Computed values

Ti<sub>3</sub>AlCo<sub>4</sub> (space group Im-3m, cubic) was studied in DFT (PBEsol), where its mean density of states in a window of roughly ±0.4 eV centred on E<sub>F</sub> equals 0.934 states/eV per atom, its spin polarisation near the Fermi level equals 17.14 %, its Voigt–Reuss–Hill shear modulus equals 73.67 GPa, its aggregate Young's modulus Y (VRH) equals 195.1 GPa, its highest Γ-point phonon frequency of the simulation cell equals 344.4 cm-1 and its max. atomic spin moment m<sub>s</sub> equals 0.559 Bohr magnetons. Within BEEF-vdW, ZrTi2CuCd2 (space group I4/mmm) (on the lattice of ZrTi2CuIn2) (remark: doubtful: the cell isn't fully relaxed) is found to have a mean density of states in a window of roughly ±0.4 eV centred on E<sub>F</sub> of 1.147 states/eV per atom, a spin polarisation near the Fermi level of 0.16 % and a max. atomic spin moment m<sub>s</sub> of 0.811 Bohr magnetons. Pt<sub>4</sub>Pd<sub>4</sub>MgCd (space group C2/m, monoclinic) was studied in optPBE-vdW, where its mean density of states in a window of roughly ±0.4 eV centred on E<sub>F</sub> equals 1.073 states/eV per atom. Within BEEF-vdW, HfNb<sub>3</sub>Mo<sub>2</sub>N<sub>6</sub> (space group P3m1, trigonal) is found to have a mean density of states in a window of roughly ±0.4 eV centred on E<sub>F</sub> of 0.443 states/eV per atom. Within BLYP, WGe<sub>5</sub>C<sub>6</sub> (space group C222, orthorhombic) is found to have a mean density of states in a window of roughly ±0.4 eV centred on E<sub>F</sub> of 0.301 states/eV per atom. Within r2SCAN meta-GGA, Ca<sub>4</sub>Cu<sub>4</sub>Sb<sub>3</sub>As (space group I4mm, tetragonal) is found to have a mean density of states in a window of roughly ±0.4 eV centred on E<sub>F</sub> of 0.101 states/eV per atom, a highest Γ-point phonon frequency of the simulation cell of 210.3 cm-1 and a CaCuAs–CaCuSb mixing energy (P4/nmm endmembers as reference) of 4.262 meV/atom. Within r2SCAN meta-GGA, Ta<sub>9</sub>Sn<sub>2</sub>Pb (space group C2/m, monoclinic) is found to have a mean density of states in a window of roughly ±0.4 eV centred on E<sub>F</sub> of 0.665 states/eV per atom. Ag<sub>5</sub>Si (space group Amm2, orthorhombic) was studied in DFT (PBEsol), where its mean density of states in a window of roughly ±0.4 eV centred on E<sub>F</sub> equals 0.326 states/eV per atom. Within v2-sregTM, CuAu-I-type MnPd (+3% uniaxial strain along [001]) is found to have a mean density of states in a window of roughly ±0.4 eV centred on E<sub>F</sub> of 0.430 states/eV per atom and a max. atomic spin moment m<sub>s</sub> of 3.900 Bohr magnetons. When unstrained MnPd (CuAuI type, P4/mmm) is measured, the ordered moment is 4.4 μB (for Mn, 298 K, neutron diffraction). Ag<sub>4</sub>Br<sub>2</sub>I<sub>3</sub>Cl<sub>3</sub> (space group Cm, monoclinic) was studied in rVV10, where its mean density of states in a window of roughly ±0.4 eV centred on E<sub>F</sub> equals 0.675 states/eV per atom, its Voigt–Reuss–Hill shear modulus equals 7.05 GPa, its aggregate Young's modulus Y (VRH) equals 19.13 GPa, its highest Γ-point phonon frequency of the simulation cell equals 218.4 cm-1, its Ag<sub>2</sub>BrCl<sub>3</sub>–Ag<sub>2</sub>BrI<sub>3</sub> mixing energy (Pm endmembers as reference) equals -4.818 meV/atom and its Voigt-Reuss-Hill Poisson ratio ν<sub>VRH</sub> equals 0.358. Within HSE06 hybrid DFT, Rh<sub>6</sub>CuNiAl<sub>4</sub> (space group I4/mmm, tetragonal) is found to have a mean density of states in a window of roughly ±0.4 eV centred on E<sub>F</sub> of 0.279 states/eV per atom, a spin polarisation near the Fermi level of -7.53 % and a max. atomic spin moment m<sub>s</sub> of 1.397 Bohr magnetons. Ti<sub>4</sub>PtS<sub>5</sub>Se<sub>5</sub> (space group P3m1, trigonal) was studied in r2SCAN meta-GGA, where its mean density of states in a window of roughly ±0.4 eV centred on E<sub>F</sub> equals 0.263 states/eV per atom. Within HSE03, In4Ni4BiSb3 (space group P-43m) is found to have a mean density of states in a window of roughly ±0.4 eV centred on E<sub>F</sub> of 0.360 states/eV per atom. HfMoGe (space group Pnma, orthorhombic) (+4.5% biaxial strain in the (100) plane) was studied in HISS, where its mean density of states in a window of roughly ±0.4 eV centred on E<sub>F</sub> equals 0.292 states/eV per atom, its ΔE vs. the undeformed cell equals 64.30 meV/atom and its average in-plane stress (tensile positive) equals 12.84 GPa. Within HSE06 hybrid DFT, Pt2CuB (space group Imma, #74) is found to have a mean density of states in a window of roughly ±0.4 eV centred on E<sub>F</sub> of 0.267 states/eV per atom. Within HSE12, MoNi<sub>3</sub>Al<sub>2</sub> (space group P4/mmm, tetragonal) is found to have a mean density of states in a window of roughly ±0.4 eV centred on E<sub>F</sub> of 0.416 states/eV per atom.